DFT-r2SCAN gives N on O's site in amorphous In-Ga-Zn oxide (In:Ga:Zn = 2:1:3) (at an O site originally bonded to Ga at 1.86 Å, Zn at 1.95 Å, Ga at 1.95 Å) (remark: a learned potential made the glass; not checked against measurements, and a related check on crystals missed; a single hole may be bound too weakly; one site in one model) an effective correlation energy U of -0.22 eV.

DD-PBE0 gives nitrogen incorporated in place of oxygen in a low-density amorphous InGaZnO$_{4}$ network (mass density 5.24 g/cm³) (at an O site originally bonded to Ga at 1.86 Å, Ga at 1.88 Å, Zn at 2.04 Å) (remark: a learned potential made the glass; not checked against measurements, and a related check on crystals missed; a single hole may be bound too weakly; one site in one model) an effective correlation energy U of 0.77 eV.

TASK gives interstitial H near the interface of ZrO$_{2}$/SiO$_{2}$ on Si(001) (1.0 Å into the Si from interface 1, the upper (001) face of Si against SiO2, bonded to 2 Si at charge +1, bonded to 1 Zr at charge -1) (remark: one site in one model; a lower state of another sort isn't counted; its depth differs with its charge; the same calculation in HSE06 missed its lab check) a Hubbard U of the defect level, U_eff, with q = 0 as the middle charge state of -2.42 eV.

TASK predicts that an N vacancy near the Si$_{3}$N$_{4}$/GaN interface, polar faces of GaN (3.4 Å into the amorphous Si3N4 from interface 1, the Ga face, (0001), of GaN against Si3N4, at a site bonded to 3 Si) (remark: one site in one model; the same calculation in HSE06 missed its lab check) has a Hubbard U of the defect level, U_eff, with q = 0 as the middle charge state of 0.48 eV.

DFT-r2SCAN predicts that a self-trapped hole center in the peroxide configuration (q = +2) in amorphous In-Ga-Zn oxide (3:2:1 cation ratio) (on atoms within a few Å of an O site at the top of the valence band, originally bonded to Zn at 1.89 Å, Zn at 1.95 Å, In at 2.00 Å) (remark: a learned potential made the glass; not checked against measurements, and a related check on crystals missed; a single hole may be bound too weakly; one site in one model; a lower form of another sort isn't counted; the holes would rather be in the valence band) has an effective correlation energy U of -0.43 eV.

DFT-r2SCAN gives self-trapped holes (a peroxide at charge +2) in amorphous In2O3 (on atoms within a few Å of an O site at the top of the valence band, originally bonded to In at 2.05 Å, In at 2.07 Å, In at 2.08 Å) (remark: a learned potential made the glass; not checked against measurements, and a related check on crystals missed; a single hole may be bound too weakly; one site in one model; includes a lasting rearrangement of the glass) an effective correlation energy U of -0.03 eV.

TASK predicts that near-interfacial H_i defect in an a-Al$_{2}$O$_{3}$/a-In$_{3}$GaZn$_{2}$O$_{8}$ stack (0.5 Å into the amorphous Al2O3 from interface 2, bonded to 1 O at charge +1, bonded to 1 In + 1 Zn at charge -1) (remark: one site in one model; its depth differs with its charge; the same calculation in HSE06 missed its lab check) has a Hubbard U of the defect level, U_eff, with q = 0 as the middle charge state of -4.53 eV.

DD-PBE0 gives N occupying the oxygen site in amorphous 1:1:4 In-Ga-Zn oxide (at an O site originally bonded to Zn at 1.90 Å, Zn at 1.91 Å, In at 2.07 Å) (remark: a learned potential made the glass; not checked against measurements, and a related check on crystals missed; a single hole may be bound too weakly; one site in one model; may include the glass's own relaxation; includes a lasting rearrangement of the glass) an effective correlation energy U of 0.55 eV.

HISS predicts that a near-interface Si vacancy in a pseudomorphic Si$_{0.75}$Ge$_{0.25}$/Si(001) heterostructure (7.5 Å into the Si from interface 1, at a site bonded to 4 Si) (remark: one site in one model; the same calculation in HSE06 missed its lab check) has a Hubbard U of the defect level, U_eff, with q = +1 as the middle charge state of 0.29 eV, a Hubbard U of the defect level, U_eff, with q = 0 as the middle charge state of 0.42 eV and a Hubbard U of the defect level, U_eff, with q = -1 as the middle charge state of 0.33 eV.

DFT-HSE06 gives near-interfacial H_i defect in an a-Al$_{2}$O$_{3}$/a-InGaZnO$_{4}$ stack (0.5 Å into the amorphous InGaZnO4 from interface 1, bonded to 1 O at charge +1, bonded to 1 Ga + 1 Zn at charge -1) (remark: one site in one model; this method missed its lab check) a Hubbard U of the defect level, U_eff, with q = 0 as the middle charge state of -4.26 eV.

DD-PBE0 gives an interstitial O$_{2}$ molecule in a-InZnO with In:Zn = 1:2 (at a site beside a void where it rests at charge 0 as a triplet O2 molecule, with O bonded to In at 2.62 Å, and O bonded to no metal) (remark: a learned potential made the glass; not checked against measurements, and a related check on crystals missed; one site in one model) an effective correlation energy U of 0.29 eV.

HISS gives interstitial H near the interface of Si4O5N2 on Si(001) (0.1 Å into the Si from interface 1, bonded to 1 N at charge +1, bonded to 1 Si at charge -1) (remark: one site in one model; the same calculation in HSE06 missed its lab check) a Hubbard U of the defect level, U_eff, with q = 0 as the middle charge state of -0.39 eV.

DFT-HSE06 gives interstitial H near the strained-Si$_{0.5}$Ge$_{0.5}$/Si(001) interface (pseudomorphic) (4.2 Å into the Si0.5Ge0.5 from interface 1, bonded to 2 Si at charge +1, bonded to 1 Si at charge -1) (remark: one site in one model; this method missed its lab check) a Hubbard U of the defect level, U_eff, with q = 0 as the middle charge state of -0.41 eV.

DFT-r2SCAN predicts that an O vacancy near the interface of amorphous Al2O3 on amorphous SiO2 (0.5 Å into the amorphous Al2O3 from interface 2, at a site bonded to 3 Al) (remark: one site in one model; includes a wider rearrangement of the stack; not converged with the cell's size; a lower structure may be missing; the same calculation in HSE06 missed its lab check) has a Hubbard U of the defect level, U_eff, with q = +1 as the middle charge state of -0.99 eV.

DFT-HSE06 gives interstitial H near the interface of HfO$_{2}$/SiO$_{2}$ on Si(110) (0.1 Å into the amorphous SiO2 from interface 3, the second interface of SiO2 with HfO2, bonded to 1 O at charge +1, bonded to 2 Hf at charge -1) (remark: one site in one model; this method missed its lab check) a Hubbard U of the defect level, U_eff, with q = 0 as the middle charge state of -2.68 eV.

DD-PBE0 predicts that an interstitial O$_{2}$ molecule in a-InGaO with In:Ga = 2:1 (at a site beside a void where it rests at charge 0 as a triplet O2 molecule, with O bonded to Ga at 2.33 Å, and O bonded to In at 2.41 Å) (remark: a learned potential made the glass; not checked against measurements, and a related check on crystals missed; one site in one model; includes a lasting rearrangement of the glass) has an effective correlation energy U of 1.01 eV.